DFT results

HSE06 hybrid DFT predicts that the (11-20) surface of La3BiS2 in P-3m1 (4.3 Å film) (remark: doubtful) has a D(E) averaged from about 0.2 eV below to about 0.2 eV above EF of 0.487 states/eV per atom. r2SCAN meta-GGA predicts that orthorhombic TiTa2Ge6 in C222 has a D(E) averaged from about 0.2 eV below to about 0.2 eV above EF of 0.273 states/eV per atom. HSE06 hybrid DFT gives the (110) surface of SnTe3 in P4/mmm (15.7 Å film) (remark: doubtful) a D(E) averaged from about 0.2 eV below to about 0.2 eV above EF of 0.295 states/eV per atom. r2SCAN meta-GGA predicts that the (110) face of tetragonal Fe4Al3Si in P4/mmm (4.0 Å thick) has a D(E) averaged from about 0.2 eV below to about 0.2 eV above EF of 0.571 states/eV per atom and a maximum local spin moment of 2.623 μ_B. HSEsol+SOC predicts that a (10-10) film of Rh2In2Sn (thickness: approx. 8 Å, indexing: ordered cell, substitution: Al for outermost In) (remark: doubtful) has a D(E) averaged from about 0.2 eV below to about 0.2 eV above EF of 0.363 states/eV per atom. r2SCAN meta-GGA predicts that a (100) film of MnCo4Ni4 (thickness: approx. 11 Å, indexing: ordered cell, substitution: Pd for outermost Ni) has a D(E) averaged from about 0.2 eV below to about 0.2 eV above EF of 0.847 states/eV per atom, a spin polarization ratio near the Fermi energy of -72.71 % and a maximum local spin moment of 3.862 μ_B. r2SCAN meta-GGA gives cubic DyCd in Pm-3m a D(E) averaged from about 0.2 eV below to about 0.2 eV above EF of 4.612 states/eV per atom, an average vF of 0.987 10⁵ m/s, a spin polarization ratio near the Fermi energy of -83.28 % and a maximum local spin moment of 4.725 μ_B. HSE06 hybrid DFT gives the (110) surface of TiMo2Al in F-43m (4.4 Å film) a D(E) averaged from about 0.2 eV below to about 0.2 eV above EF of 0.842 states/eV per atom. r2SCAN meta-GGA predicts that the (010) face of orthorhombic Sr4Ag in Fdd2 (11.3 Å thick) has a D(E) averaged from about 0.2 eV below to about 0.2 eV above EF of 0.947 states/eV per atom. DFT (PBEsol) predicts that a (100) film of YFe4Ge2 (approx. thickness 7 Å, Pb instead of the outermost Ge) has a D(E) averaged from about 0.2 eV below to about 0.2 eV above EF of 0.930 states/eV per atom, a spin polarization ratio near the Fermi energy of -13.46 % and a maximum local spin moment of 1.961 μ_B. r2SCAN+D3(BJ)-ATM predicts that the (100) face of tetragonal CaPt2GaSi in P4/nmm (8.3 Å thick) has a D(E) averaged from about 0.2 eV below to about 0.2 eV above EF of 0.469 states/eV per atom. r2SCAN meta-GGA predicts that the (110) face of tetragonal CoPtNi3Al3 in P4mm (8.0 Å thick) has a D(E) averaged from about 0.2 eV below to about 0.2 eV above EF of 0.644 states/eV per atom. HSE06 hybrid DFT gives the (100) face of tetragonal LaPtAuSi2 in P4/nmm (6.5 Å thick) a D(E) averaged from about 0.2 eV below to about 0.2 eV above EF of 0.389 states/eV per atom. mBEEF gives Ti6GaN in R-3 a D(E) averaged from about 0.2 eV below to about 0.2 eV above EF of 0.837 states/eV per atom. PBEsol+SOC gives the (001) face of rock-salt CrN (4.1 Å thick) (remark: not the ground state; doubtful) a D(E) averaged from about 0.2 eV below to about 0.2 eV above EF of 1.151 states/eV per atom and a maximum local spin moment of 1.304 μ_B. HSE06 hybrid DFT gives the (100) face of monoclinic Fe2Pd8Sb in C2/m (20.0 Å thick) a D(E) averaged from about 0.2 eV below to about 0.2 eV above EF of 0.348 states/eV per atom, a spin polarization ratio near the Fermi energy of -26.54 % and a maximum local spin moment of 3.765 μ_B. DFT (PBEsol) gives a (101) film of La2PdGa10 (thickness: approx. 13 Å, indexing: ordered cell, substitution: Al for outermost Ga) a D(E) averaged from about 0.2 eV below to about 0.2 eV above EF of 0.332 states/eV per atom. r2SCAN meta-GGA predicts that the (10-10) face of rhombohedral Sc4AgCu2Ga in R-3m (6.7 Å thick) has a D(E) averaged from about 0.2 eV below to about 0.2 eV above EF of 0.847 states/eV per atom. r2SCAN meta-GGA gives the (001) face of tetragonal Ag2Cu3 in I4/mmm (8.7 Å thick) a D(E) averaged from about 0.2 eV below to about 0.2 eV above EF of 0.287 states/eV per atom. HISS predicts that the (100) face of tetragonal Sc3Mo4 in I4/mmm (7.9 Å thick) has a D(E) averaged from about 0.2 eV below to about 0.2 eV above EF of 0.802 states/eV per atom. DFT (PBEsol) gives the (110) surface of Sc5Ag4Al in P4/mmm (7.2 Å film) a D(E) averaged from about 0.2 eV below to about 0.2 eV above EF of 1.140 states/eV per atom. DFT (PBEsol) gives the (110) face of tetragonal RhNi2Al3 in P4/mmm (12.3 Å thick) a D(E) averaged from about 0.2 eV below to about 0.2 eV above EF of 0.479 states/eV per atom. HISS predicts that a (0001) film of Co (approx. thickness 10 Å, Fe instead of the outermost Co) has a D(E) averaged from about 0.2 eV below to about 0.2 eV above EF of 0.278 states/eV per atom, a spin polarization ratio near the Fermi energy of -25.38 % and a maximum local spin moment of 3.135 μ_B. r2SCAN meta-GGA predicts that the (10-10) face of trigonal HfZr2Ru3 in P-3m1 (11.8 Å thick) has a D(E) averaged from about 0.2 eV below to about 0.2 eV above EF of 0.423 states/eV per atom.